crystal & symmetry & case & method & remark & result \\
\hline
zinc-blende GaAs & - & beryllium-silicon pair (Be$_\text{Ga}$–Si$_\text{Ga}$), charge 0, Cs symmetry, local vibrational mode: the 2nd highest of 6 & r²SCAN & - & fraction of the mode's kinetic energy localized on the defect's Be atom 0.93; squared amplitude of the normalised mass-weighted eigenvector on one As atom at a distance of 2.31 Å from the defect Be 0.03; displacement angle θ relative to ⟨100⟩ (defect Be) 18 ° \\
V_O + H near the interface of o-HfO$_2$(100) on amorphous SiO$_2$ & - & offset 0.3 Å from interface no. 1 toward the interior of the orthorhombic HfO$_2$ & r²SCAN & one site in one model; includes a wider rearrangement of the stack; not checked against measurements & binding energy (positive if bound) relative to interstitial H 6.4 Å into the amorphous SiO2 (Fermi level at the CBM of orthorhombic HfO2) 0.60 eV \\
hydroxylated α-Al2O3(0001), with 15.3 bridging OH per nm², then modified (OH replaced by Br: 0.7 per nm²) & - & recoil ejection of Br from the surface, primary knock-on atom Br in the topmost position, 1 Br–Al bond to the slab, directed along the normal toward vacuum, 1.37 nm² cell, 0 K & PBEsol on r2SCAN geometries & not checked against measurements & single-point removal energy of neutral Br with no geometry optimization 4.89 eV \\
Si_Zn-doped Zn$_2$SnO$_4$ (P$_{4122}$) at 12.5% site fraction, 3.1×10²¹ Si/cm³ & - & r2SCAN cell dimensions of the dopant-free crystal, periodic neutral dopants on 4-coordinate sites with O ligands, local point group 1, spin-orbit effects excluded & HSE06 on r2SCAN geometries & not checked against measurements & calculated undoped host band gap 3.228 eV \\
clean (0001) surface of ruthenium & - & N atom (bonded to C and Mo, and to Ru of the surface) of intact adsorbed Mo(NtBu)2(NMe2)2, adsorption density 0.63 nm⁻² & PBEsol ΔSCF on r2SCAN+rVV10 geometries & not checked against measurements; partly dissociated, with a bond stretched by over 18% & core-level N 1s binding-energy shift (relative to N bonded to C and Mo in gaseous Mo(NtBu)2(NMe2)2, after adding the adsorbate-free surface's work function) 0.19 eV \\
Ga-Zn-O in the amorphous phase (Ga:Zn at. ratio 5:1) & - & O atom (neighbours Ga at 1.85 Å (which has 4 O), Ga at 1.85 Å (4 O), Zn at 1.99 Å (5 O)), pristine, quenched model 6, 1 eV broadening, energies calibrated against the measured ZnO peak & r2SCAN with a full core hole & such values missed their lab check; a learned potential made the glass & O K-edge absorption threshold (taken at a cross-section of 0.25 Mb) 532.75 eV; O K-edge absorption centroid position in the 528–548 eV window 538.84 eV; X-ray absorption peak energy E$_p$ (O K edge, 1st of 3 peaks) 534.3 eV; O K-edge NEXAFS peak energy (2nd peak out of 3) 538.3 eV; O K-edge photoabsorption peak location (no. 3 of 3) 544.6 eV \\
amorphous mixed oxide of indium, gallium and zinc in the atomic proportions 3:1:2 & - & O vacancy holding one H (charge 0; with one electron trapped on metals) & HSE06 on r2SCAN geometries & not checked against measurements; a learned potential made the glass; such forms are almost never the stable ones; most sites may ionize in a larger cell & standard deviation of the full EPR spectrum due to In, Ga and H hyperfine coupling, averaged over 7 sites 400.5 mT; second-moment width √M$_2$ of the whole EPR spectrum from In, Ga and H hyperfine couplings (lowest of 7 sites) 66.9 mT; rms width of the whole ESR spectrum from In, Ga and H hyperfine splittings (largest of 7 sites) 754.4 mT; spread in overall ESR rms width from combined In, Ga and H hfs (1σ over 7 sites) 327.9 mT \\
OsSi & No. 221 & freestanding 3.09-nm-thick (100)-oriented thin film, 21 atomic layers, symmetric Si termination & r²SCAN & magnetic here, unlike the bulk, perhaps spuriously; functionals differ widely on its moments; another spin state competes & largest local magnetic moment on any atom 0.14 μ_B; lowest site magnetic moment (largest moment taken as positive) -0.14 μ_B; sum of local magnetic moments per 21-atom cell 0.00 μ_B \\
Si & No. 227 & perfect 60° dislocation with an interstitial Na at its core,, Burgers vector 1/2⟨110⟩, line along ⟨110⟩, glide plane (111), core structure: glide set, with a 5/7 ring and its core atoms paired along the line, one defect per 15.4 Å of line & HSE06 on r2SCAN geometries & the same calculation in r2SCAN missed its lab check & dislocation binding energy for a Fermi level 0.23 eV above the valence band maximum, positive if attractive 1.92 eV; dislocation binding energy for a Fermi level 0.73 eV above the valence band maximum, positive if attractive 1.92 eV \\
amorphous mixed oxide of indium, gallium and zinc in the atomic proportions 3:2:1 & - & O atom (neighbours Ga at 2.02 Å (which has 5 O), In at 2.09 Å (5 O), In at 2.12 Å (4 O), In at 2.35 Å (6 O)), pristine, quenched model 5, 1 eV broadening, energies calibrated against the measured ZnO peak & r2SCAN with a full core hole & not checked against measurements; a learned potential made the glass & maximum cross-section σ$_{max}$ of the 1st of 4 O K-edge absorption peaks 0.79 Mb; σ$_{peak}$ (O K-edge, 2nd of 4 peaks) 1.02 Mb; O K-edge XAS peak height (absolute cross section, 3rd of 4 peaks) 0.81 Mb; O K-edge absorption cross section at the 4th of 4 peaks 0.74 Mb \\
SiH$_2$Cl$_2$/IrSi(011) (b < a < c setting, Si-terminated) with 5.1 F/nm² preadsorbed & - & slab area 1.57 × 10⁻¹⁴ cm² per cell & RPBE//rev-vdW-DF2 & the same calculation in rev-vdW-DF2 missed its lab check on clean surfaces; it may split as it lands & E$_{ad}$ (negative = bound) 0.23 eV \\
wurtzite GaN & P63mc & Cr on Ga's site, charge -1, spin 2, about C3v symmetry, nucleus: Ga with 4 N at 1.91 to 1.96 Å, 3.19 Å from the atom with the most spin, mean of 3 alike & r2SCAN on HSE06 geometries & the isotropic part lacks core polarization; in a test radical the isotropic part was over 25% off the all-electron value & isotropic hyperfine parameter a(⁶⁹Ga) 9.34 MHz; anisotropic part (A∥ − a$_{iso}$)/2 of the ⁶⁹Ga hyperfine interaction 0.58 MHz \\
Ti$_2$N & No. 136 & He at a vacancy trap on the Ti sublattice, He at a site neighboring 3 N & r²SCAN & - & d$_{min}$(He-N) 2.14 Å; He–vacancy distance (vacancy on the nearest ideal Ti site) 0.03 Å \\
monoclinic HfO2 & P21/c & Al on Hf's site next to W on Hf's site, charge -1, spin 1, about C1 symmetry, nucleus: W with 7 O at 2.04 to 2.20 Å, part of the defect and with the most spin & PBEsol on HSE06 geometries & - & Voronoi atomic spin population ρ 1.380 electrons \\
GeSe$_2$ (amorphous) & - & reaction Ge-Se + HF → Ge-F + H-Se of one molecule with one Ge-Se bond, at the top of the barrier, for one 2.56 Å bond picked for a low TS, first shell of attacked Ge: 2 Se, of leaving Se: 2 Ge, angle at that Se: 111° & r2SCAN+rVV10 & a learned potential made the glass; other bonds change too & atoms-in-molecules (AIM) charge on the Ge undergoing attack 0.78 e; Bader charge on the leaving Se atom -0.61 e; Bader charge of the molecule-derived F -0.81 e; AIM charge on the hydrogen atom being transferred 0.67 e \\
Ta diffusion along the Σ9 (114)[1-10] symmetric tilt grain boundary in bcc Mo & - & - & r²SCAN & this method missed its lab check; may depend on the cell's width & activation enthalpy of diffusion in the [1$\bar{1}$0] direction, including any defect formation enthalpy 3.42 eV; activation energy in the easiest direction minus the bulk value -1.07 eV; activation energy in the easiest direction minus the bulk value, plus the segregation energy -1.47 eV \\
cubic Y$_2$O$_3$ & No. 206 & aluminum-nitrogen pair (Al$_\text{Y}$–N$_\text{O}$), charge 0, spin 1/2, on the Y site with 6 O at a mean 2.28 Å, about C1 symmetry, nucleus: O with 4 Y at 2.23 to 2.34 Å, 3.14 Å from the atom with the most spin & HSE06 & - & isotropic ¹⁷O hyperfine constant A$_{iso}$ -6.22 MHz; anisotropic ¹⁷O hyperfine coupling constant b (A∥ = a + 2b) -3.15 MHz; C$_Q$(¹⁷O) 0.79 MHz; nuclear quadrupole coupling asymmetry η 0.70; Voronoi atomic spin population ρ 0.019 electrons; N$_s$↑ − N$_s$↓ in the atom's PAW sphere 0.001 electrons \\
hexagonal La$_2$O$_3$(0001) hydroxylated to 10.0 OH groups/nm² & - & C atom (in C6H18N3Ta; bonded to 3 H and N; one of 6 alike) of the adsorbed product of the step O-H* + O-Ta(NMe2)4* → (O)2Ta(NMe2)3* + HNMe2 (earlier: Ta(NMe2)5 binds at O-H and loses NMe2 as HNMe2), adsorption density 0.83 nm⁻² & r2SCAN+rVV10 & one of several forms of this termination; the surface is metastable, as it has a lower form; the product may have lower forms & shortest C-H bond distance 1.09 Å; longest C–H bond 1.11 Å; bond length d(C-N) 1.45 Å; height relative to the topmost heavy atom of the surface before adsorption 3.0 Å \\
adsorbed iron cluster of 5 atoms on clean MgO(100) & - & best structure from the search, no reaction with the substrate & PBEsol & the same calculation in r2SCAN+rVV10 missed its lab check; a larger cell may hold a lower, longer shape & dissociation energy for loss of one atom as an isolated adatom 2.58 eV \\
near-interface H interstitial in GeO$_2$/Ge(110) & - & 1.3 Å deep in the amorphous GeO$_2$ measured from interface #2, number of O bonds 1 for charge +1 e and 1 for charge -1 e & HSE06 & one site in one model; its rebonding leaves an atom further out short of a bond; the H stays a proton, with its electrons on the stack's own atoms; this method missed its lab check & Fermi-contact term A$_{iso}$ for Ge-73, atom of highest spin density, q = 0 -211.1 MHz \\
4H-SiC & P63mc & Ag on C's site, 4H polytype, hexagonal (h) C site, charge +3 & r2SCAN + T-matrix & not checked against measurements; the defect's scattering is probably a little low; a charged defect's resonance can depend on the cell's size & ν$_{res}$, lowest resonant scattering frequency of phonons, sharp or broad, from phase shifts 1.8 THz \\
Σ3 (22-1)/(001)[1-10] asymmetric tilt grain boundary in fcc Cu & - & boundary-normal tension at 0 K under lateral constraint, 42-site bicrystal cell (narrowest 2.5 Å across), GB-to-GB distance 13 Å & PBEsol & not checked against measurements; too small to tell from the scatter between runs & change in the ideal tensile strength from the weaker perfect grain's (that being pulled the same way in its smallest cell) -6.2 % \\
amorphous mixed oxide of indium, gallium and zinc in the atomic proportions 1:3:2 & - & O atom (bonded to 1 In, 1 Ga and 2 Zn; 3.81 Å from the defect) at an O vacancy (charge 0; the missing O was bonded to 1 Ga and 3 Zn; nearest metals Zn at 1.2 Å, Ga at 1.4 Å, Zn at 3.0 Å, Zn at 3.2 Å and Ga at 3.2 Å) & LAK on r2SCAN geometries & such values missed their lab check; a learned potential made the glass; includes a lasting rearrangement of the glass & ¹⁷O QCC (C_Q) -1.82 MHz \\
a single W adatom on Ta(110) with Ti in a quarter of its top layer & - & - & r2SCAN+rVV10 & not checked against measurements; the slab's magnetism may be an artefact; the added element's arrangement is assumed & lowest hopping diffusion barrier 0.862 eV \\
amorphous In-Ga oxide (In:Ga = 2:1) & - & O atom (neighbours Ga at 1.84 Å (which has 5 O), In at 2.09 Å (4 O), In at 2.17 Å (5 O); 2.44 Å from the defect) at an O vacancy holding two H (charge 0; as two H on metals; the missing O was bonded to 2 In and 1 Ga; nearest metals Ga at 1.9 Å, In at 2.0 Å, In at 2.1 Å, In at 3.4 Å and In at 3.8 Å) & r²SCAN & such values missed their lab check; a learned potential made the glass; the structure isn't a minimum in HSE06; includes a lasting rearrangement of the glass & ¹⁷O QCC (C_Q) 4.31 MHz; asymmetry parameter of the nuclear quadrupole interaction 0.29 \\
initially bare InP(110), after adsorbing 5.4 I per nm² & - & reaction I(g) → I(surface), 1.47 nm² cell & rev-vdW-DF2//r2SCAN+rVV10 & r2SCAN+rVV10 missed its lab check on metals; a rebuilt layer, which a real surface needn't reach & average reaction energy from zero to this coverage -2.39 eV \\
zinc-blende Ge$_{0.5}$Si$_{0.5}$ & No. 216 & nitrogen in an interstitial position, ordered host, defect in charge state +1 & PBEsol (partly with r2SCAN force constants) + T-matrix & not checked against measurements; rough, as its electronic state depends on the k-points; the real, disordered material conducts heat much less well; rough, as an atom is too loosely held to be harmonic; the force constants are rough & ν$_{res}$, lowest resonant scattering frequency of phonons, sharp or broad, from phase shifts 1.3 THz \\
wurtzite AlN & P63mc & C on N's site next to C on N's site, charge +3, spin 1/2, about Cs symmetry, nucleus: C with 1 C at 1.34 Å and 2 Al at 2.05 to 2.24 Å, part of the defect and with the most spin & HSE06 & - & A(¹³C) principal value (smallest in magnitude) -6.33 MHz; intermediate-magnitude principal value of the ¹³C hyperfine tensor -7.35 MHz; ¹³C hyperfine tensor eigenvalue with the largest absolute value 86.0 MHz; core spin-polarisation contribution to the ¹³C Fermi contact term -34.9 MHz \\
a-Ga$_2$O$_3$ & - & Ga atom (bonded to 4 O; 3.39 Å from the defect) at interstitial H (charge +1; as a hydroxyl; nearest metals Ga at 2.4 Å, Ga at 2.7 Å, Ga at 3.1 Å, Ga at 3.3 Å and Ga at 3.3 Å) & LAK on r2SCAN geometries & such values missed their lab check; a learned potential made the glass & ⁷¹Ga quadrupolar coupling constant C_Q 18.0 MHz \\
a free-standing (100) film of 6 cation layers cut from polar orthorhombic (Pca21) HfO2 & - & polar axis c, 1×2 cell, bare, doped with 1 Zr for Hf per 51 Å² cell, dopants in the second cation layer & LDA on r2SCAN+rVV10 geometries & not checked against measurements & solution energy (taking up monoclinic ZrO2 and giving off monoclinic HfO2) -0.037 eV per Zr; Δ(E$_{vac}$,near − E$_{vac}$,far) on doping (faces near to and far from the dopants) -0.04 eV \\
(111) face of bare silver & - & ordered monolayer of the carboxylic acid C13H23F3O2 (R-COOH → RCOO* + ½ H2, R = 12,12,12-trifluorododecyl), Γ = 3.47 molecules nm⁻², 1/cell & r2SCAN+rVV10 on rev-vdW-DF2 geometries & this kind of calculation missed its lab check; such changes were mostly too negative & ΔWF upon coating 0.50 eV \\
clean Si-Co-Si trilayer-terminated CoSi$_2$(111) & - & C atom (in a molecule with no bond to the surface; bonded to 2 H, C and Ga; one of 3 alike) of intact adsorbed GaEt3, adsorption density 0.91 nm⁻² & r2SCAN on r2SCAN+rVV10 geometries & at best metastable, as a reacted form is lower & net Bader charge of the carbon atom in the ground state -0.31 e \\